Simulation summary

Task: estimate the BEEF-vdW on rev-vdW-DF2 geometries result for an ordered monolayer of the phosphonic acid C8H19O3P (R-PO(OH)2 → RPO3* + H2, R = octyl) on unmodified copper (111) (3.64 molecules per nm², 1 per cell) (remark: this kind of calculation missed its lab check; such changes were mostly too negative).
Answer: overlayer-induced change in work function ΔW -0.55 eV